Ga-doped Ge (10^20.22 cm⁻³) grown at 900 °C | HSE (25% exact exchange in Si, 33% in Ge) defect energies with mass action (remark: an upper limit) | log10 of the compensating charge density in e/cm³: 12
SrYAsS (R3m) | r2SCAN | B0: 63 GPa
Ce2SnS5 (Pbam) | r2SCAN (remark: the magnetic order is undecided) | magnetization M: 0.23 μB/atom
4H-SiC, doped with 10^18 cm⁻³ Ga, grown at 1900 °C with anion share 0.8 | VASP (PBEsol with hybrid band edges) | log10 of the hole concentration in cm⁻³: 15.01 | log10 of the compensating charge density in e/cm³: 14.32 | log10 of the solubility limit in cm⁻³: 18.83 | supersaturation (μ − μ_sat): -0.559 eV